Calculated properties

With DD-PBE0 on HSE06 geometries, we obtain for Ga_{As}–Si_{As} in GaAs (charge +1, spin 1, about Cs symmetry, nucleus: As with 4 Ga at 2.43 to 2.47 Å, 4.03 Å from the atom with the most spin, mean of 2 alike) (remark: the ground state is unsure) a quadrupole coupling eQVzz/h of ⁷⁵As of 17.8 MHz and a net spin on the atom (in its Voronoi cell) of 0.052 electrons.